DFT results

ScInN2 (R-3m), neutral Sc vacancy, 28-atom cell, from the pure elements / PBE (remark: doubtful: it includes the strain energy of another functional's geometry) / formation enthalpy: 8.51 eV
WSiC2 (P3m1), neutral missing Si atom (VSi) (site 1 of 2), 32-atom cell, from the pure elements / rSCAN (remark: doubtful: it includes the strain energy of another functional's geometry) / formation enthalpy: 5.88 eV
NbW3S7Se (P3m1), neutral missing S atom (VS) (site 5 of 7), 36-atom cell, from the pure elements / PBE+D3(BJ) / formation enthalpy: 3.63 eV
Mo2SSe3 (P3m1), neutral S interstitial (S_i), 24-atom cell, from the pure elements / PBE+D3(BJ) / formation enthalpy: 2.56 eV
rosiaite-type strontium metaantimonate, neutral missing Sb atom (VSb), 27-atom cell, from the pure elements / MACE-MPA-0 (machine-learned potential) / formation enthalpy: 13.43 eV
CdHgS2 (R3m), neutral missing S atom (VS) (next to 1 Cd and 3 Hg), 28-atom cell, from the pure elements / LDA (remark: doubtful: it includes the strain energy of another functional's geometry) / formation enthalpy: 2.34 eV
ScGe2SbTe5 (P3m1), neutral Sb-on-Ge antisite (site 2 of 2), 36-atom cell, from the pure elements / LDA / formation enthalpy: 0.65 eV
Hf7ZrC8 (P4/mmm), neutral N interstitial (N_i), 32-atom cell, from the pure elements / revPBE (remark: doubtful: it includes the strain energy of another functional's geometry) / formation enthalpy: 3.44 eV
Ti2MoSi6 (C222), neutral missing Mo atom (VMo), 36-atom cell, from the pure elements / optB88-vdW (remark: doubtful: it includes the strain energy of another functional's geometry) / formation enthalpy: 3.49 eV
SC16 aluminum arsenide, neutral missing As atom (VAs), 32-atom cell, Al-rich / r2SCAN (remark: doubtful: it includes the strain energy of another functional's geometry) / formation enthalpy: 2.60 eV
NbMoS2Se2 (P-6m2), neutral missing S atom (VS), 24-atom cell, from the pure elements / PET-OMAD-S (machine-learned potential) (remark: doubtful: it includes the strain energy of another functional's geometry) / formation enthalpy: 2.81 eV
Ga3As2Sb (P3m1), neutral missing Ga atom (VGa) (site 2 of 6), 36-atom cell, from the pure elements / LDA (remark: doubtful: it includes the strain energy of another functional's geometry) / formation enthalpy: 3.31 eV